Computed values

Formula & Theory & Remark & Result \\
\hline
rhombohedral Ga₂O₃(0001) grown on trigonal Mg₄Ta₂O₉(0001) & r2SCAN+rVV10 & - & ideal work of separation 2.49 J/m^2; shortest nearest-neighbour distance across the interface 2.10 Å; interface dipole potential step ΔV 2.31 eV \\
Cr(110) bonded to wolframite-structured MgWO₄(010) & r2SCAN+rVV10 & this method failed a lab check: a work of adhesion's change between two substrates & ideal work of separation 1.35 J/m^2; work of adhesion Wad (at most 2γ_metal) 1.35 J/m^2; θc 125 degrees \\